DFT results

Q: What does DFT-LDA give for Cd3H4O5 (space group P-3m1)?
A: The effective mass of electrons is 0.25 m₀.